Calculated properties

gaseous HfBr3⁻, anion of: hafnium tribromide by ωB97M-V//ωB97X-D3(BJ) → ground-state 2S + 1 value 1
2H-MoS2 (P63/mmc), interstitial Zn by DFT-HSE06 (remark: a further charge may be stable; a lower state may be missing; this method missed its lab check) → maximum stable charge state 2 e, lowest stable charge state 0.00 e
a single Rh adatom at a B step (with a triangular microfacet) of Cu(111) by transition-state theory on r2SCAN+rVV10 (remark: this method missed its lab check on barriers; the adatom is metastable, as it's lower once it enters or rearranges the surface) → edge-diffusion jump rate per path along the base of the step at 25 °C 120000 s⁻¹, edge-diffusion jump rate per path along the base of the step at 100 °C 3.4e+06 s⁻¹, edge-diffusion jump rate per path along the base of the step at 250 °C 1.6e+08 s⁻¹, edge-diffusion jump rate per path along the base of the step at 400 °C 1.3e+09 s⁻¹
thermal ALD of CoAl on Al/Co-terminated CoAl(110) from Co(acac)2, then Al(N(CH3)2)3, then H2, doses: 10 Pa for 2 s then 100 Pa for 10 s then 100 Pa for 10 s, with 5 s purges, acac: acetylacetonate by a mean-field microkinetic model on rev-vdW-DF2 (worse than guessing on published processes) (remark: this model missed its lab check; the model has no sink for the precursor's carbon, so any that stays limits growth; self-limited growth, off the film's composition, with solid Al2O3 favoured) → net per-cycle Al growth at 300 °C 2.5 atoms/nm², net per-cycle Co growth at 300 °C 0.24 atoms/nm²
FeSi-type RuSi (P213, no. 198), interstitial Mo atom (Mo_{i}) by r2SCAN with HSE06 band edges (remark: a lower state may be missing; a further charge may be stable; this method missed its lab check) → lowest stable charge state 0.00 e
the gas-phase reaction SnF4(PH3) → SnF4 + PH3 by CCSD(T)//PBE0-D3(BJ) (remark: not checked against measurements) → bond dissociation energy at 298 K (as an enthalpy) 48.8 kJ mol⁻¹
Al2O3 on SiO2 (both amorphous), added F atom (bonded to 1 Si at 1.63 Å and 1 Al at 2.02 Å with an angle of 121°; 0.3 Å into the amorphous Al2O3 from the interface) at an O vacancy with added F (charge +1; 0.3 Å into the amorphous Al2O3 from the interface) in a stack by DFT-HSE06 (remark: one small model of the interface; includes a wider rearrangement of the stack) → q_IAO(F) in the ground state -0.46 e
hydroxylated (101) surface of α-cristobalite SiO2, 4.9 OH nm⁻², all single silanols, reaction O-Mo(NtBu)2(NMe2)* + H → O-Mo(NtBu)2* + HNMe2 (ligand's removal by a hydrogen atom; following O-H* + Mo(NtBu)2(NMe2)2 → O-Mo(NtBu)2(NMe2)* + HNMe2; the grafted Mo is bonded to one O of the surface), 1.63 nm² surface cell by rev-vdW-DF2//r2SCAN+rVV10 (remark: not checked against measurements) → energy of reaction between isolated reactants and isolated products -0.66 eV, reaction energy from separated reactants to adsorbed products, before desorption -2.01 eV, energy of desorption of the gaseous product 1.35 eV
amorphous HfO2 surface with OH at an areal density of 6.7 nm⁻², surface Hf atom (bonded to 7 O, and to F of the adsorbate; 4.4 Å below the adsorbate-free surface's top heavy atom; one of 2 alike) beside reacted XeF2 (split into Xe (with no bond to the surface) and 2 × F (on Hf)), adsorbed at an areal density of 0.84/nm² by HSE06 ΔSCF on r2SCAN+rVV10 geometries (remark: its lab check passed, but had no case like this; one small patch, and a learned potential made the glass; its calibration, in a metal, may not carry over; other products may be lower; less sure for a transition metal in a compound) → Hf 4f7/2 BE (vs. E_vac of the adsorbate-free surface, one-point calibration to experiment) 20.61 eV
gas-phase dissociative ionization e⁻ + Mo(NtBu)(OH)2 → Mo(NtBu)(OH) + OH⁺ + 2 e⁻ by ωB97M-V//ωB97X-D3(BJ) (remark: not checked against measurements; a ground state's spin is unsure) → 0 K thermochemical threshold energy 17.24 eV
hydrogen-covered germanium (001)-2×1 surface with its in-plane lattice parameter changed by −1.5%, reaction H* + H* → H2(g) (recombinative desorption; both atoms leave one Ge atom) with both atoms from the first of two neighbouring top atoms that aren't dimerised (GeH-H and GeH-H), 2.48 nm² surface cell by transition-state theory on ωB97M-V//r2SCAN+rVV10 (remark: r2SCAN+rVV10 missed its lab check on barriers) → log10 k (k in s⁻¹) at 300 °C -1.8, log10 k (k in s⁻¹) at 400 °C 0.5, log10 k (k in s⁻¹) at 500 °C 2.2
CF3 adsorbed on the Rh(111) surface precovered with 6.0 × 10^14 O atoms/cm², surface cell area 1.01 nm² by RPBE//rev-vdW-DF2 (remark: the same calculation in rev-vdW-DF2 missed its lab check on clean surfaces) → formation energy w.r.t. HF(g) + CH4(g) + H2(g) 3.28 eV, weakening of adsorption relative to the clean surface (positive if weaker) 0.29 eV
m-ZrO2(-111) hydroxylated with 4.5 bridging OH nm⁻², reaction O-H* + HfCl4 → O-HfCl3* + HCl, 1.33 nm² supercell, gas pressure 10 Pa by transition-state theory on optB88-vdW//r2SCAN+rVV10 (remark: r2SCAN+rVV10 missed its lab check on sticking probabilities; a higher saddle may lie on the way; an unconfirmed saddle; includes a rearrangement of the surface; the saddle covers only part of the step; the saddle may be that of another motion; with estimated vibrations) → Arrhenius activation energy of the surface reaction starting from the adsorbed state at 250 °C 1.04 eV, log k (base 10, k in s⁻¹) for the surface reaction from the adsorbed state at 250 °C 3.2
zinc-blende SiGe, Pd on the Si site (Pd_{Si}), chemically ordered alloy, total spin moment of 1 μ_B in the +1 charge state and 0 μ_B in the 0 charge state by DFT-r2SCAN (remark: the same atoms are lower as another defect; the spin is unsure; such energies were too low in their lab check) → vertical PL energy, conduction band electron captured by the defect at q = +1 0.52 eV, vertical photoionization energy for electron emission from charge state 0 0.73 eV, vertical optical transition energy for hole ionization at q = +1 0.25 eV
one Cs atom on a free-standing trigonal-prismatic (1H) WSe2 monolayer missing one Se atom from its upper face, landing site for approach from below by r2SCAN+rVV10 → Bader effective charge of Cs, positive for electron loss 0.89 e, μ_Cs (Hirshfeld) 0.00 Bohr magnetons, total magnetic moment 1 Bohr magnetons, shortest Cs–Se interatomic distance 3.48 Å
gas-phase reaction BiH2Cl → BiH + HCl by r2SCAN-D4//ωB97M-V (remark: not checked against measurements; the products need a change of spin) → ΔH‡_298K for a single step 135.4 kJ mol⁻¹
a-InGaZnO (In:Ga:Zn = 3:1:2), O atom (bonded to 2 In and 1 Ga at 1.83 to 2.11 Å), quenched structure 2, no defects by DFT-r2SCAN (remark: such values missed their lab check; a learned potential made the glass) → ¹⁷O QCC (C_Q) -4.63 MHz, quadrupolar asymmetry 0.66
tetragonal (P42/nmc) phase of HfO2 doped with Sm on 18.8% of cation sites, with 4.69% of the O sites vacant for charge compensation, stress-free, Hf26Sm6O61 SQS supercell, one configuration by r2SCAN+rVV10 (remark: the tetragonal cell is distorted, and is tetragonal only on average; nearer to cubic than to tetragonal) → mean Bader charge on Sm atoms 2.22 e, mean Bader charge on Hf atoms 2.73 e, mean Bader charge on O atoms -1.38 e
2H-WS2 (P63/mmc) substitutionally doped with niobium to 7.7×10²⁰ cm⁻³ (4.17% of the tungsten sites), bulk layered structure, periodically repeated neutral impurities, r2SCAN+rVV10 lattice of the pure host, spin-orbit coupling not included by TASK on r2SCAN+rVV10 geometries (remark: not checked against measurements) → Fermi level penetration into the valence band (rigid bands of the pure host, same hole density) 0.441 eV, Fermi-level DOS of the undoped crystal in the rigid-band approximation (RBA) at the same hole density p 3e+21 per eV per cm³
gaseous SnH3(OH), name: trihydrido(hydroxo)tin by ωB97M-V//ωB97X-D3(BJ) (remark: the ion is at best metastable) → Sn 5p AO contribution to the excess-electron MO (optimized anion) 47 %, Sn 5s AO contribution to the excess-electron MO (optimized anion) 16 %, O 2p AO contribution to the excess-electron MO (optimized anion) 15 %, H 1s AO contribution to the excess-electron MO (optimized anion) 15 %, excess-electron MO fraction outside the free atoms' occupied AO shells (optimized anion) 5 %, root-mean-square (RMS) radius of the orbital occupied by the extra electron in the geometry-optimized anion 2.2 Å
H/Si(001)-(2×1), H-covered everywhere but the reaction site, reaction SiH2Cl2(g) → SiH2Cl* + Cl* (dissociative adsorption; SiH2Cl goes to the P atom and Cl to the Si atom) at the two atoms of one dimer (bare Si and bare P), 2.36 nm² surface cell by transition-state theory on r2SCAN+rVV10 (remark: this method missed its lab check on barriers; a barrierless path may exist) → log₁₀ of the first-order rate constant for reaction from the adsorbed state, in s⁻¹, at 800 °C 7.3
layered hexagonal (held flat) AlN with Zn on 8.33% of the cation sites and Si on 8.33% of the cation sites, stress-free, one quasi-random Al40Zn4Si4N48 cell by r2SCAN+rVV10 (remark: not checked against measurements) → E − Ewz 257.3 meV per formula unit
amorphous Ga-Zn-O with Ga:Zn = 1:1, O atom (bonded to 3 Ga at 1.86 to 1.93 Å), quenched structure 2, no defects by DFT-r2SCAN (remark: such values missed their lab check; a learned potential made the glass) → ¹⁷O QCC (C_Q) 5.27 MHz, quadrupolar asymmetry 0.18
InGaZnO4 with an amorphous structure, O atom (bonded to 1 In, 1 Ga and 2 Zn; 2.98 Å from the defect) at interstitial H (charge -1; as H on metal; nearest metals Zn at 1.6 Å, In at 1.9 Å, Zn at 2.6 Å, Ga at 3.0 Å and In at 3.3 Å) by DFT-r2SCAN (remark: not checked against measurements; a learned potential made the glass; usually not the lowest form at this charge; without the cell's charged background, about 0.2 eV higher per unit of positive charge; with the core hole its sign may differ) → initial-state oxygen 1s core-electron binding energy minus its mean value in the film without defects 0.04 eV, O 1s binding energy shift without final-state effects, relative to the same atom in the absence of the defect 0.26 eV